Simulation summary

monoclinic ZrO2 in P2_1/c, Nb–F defect pair (Nb_Zr–F_i), charge +1, spin 1/2, about C1 symmetry, nucleus: Zr with 7 O at 2.07 to 2.29 Å and 1 F at 2.25 Å, 2.22 Å from the atom with the most spin | DD-PBE0 on HSE06 geometries (remark: a lower, rearranged state exists; the isotropic part is numerically unsure by about 3 MHz; the isotropic part lacks core polarization) | isotropic component of the ⁹¹Zr hyperfine tensor 3.33 MHz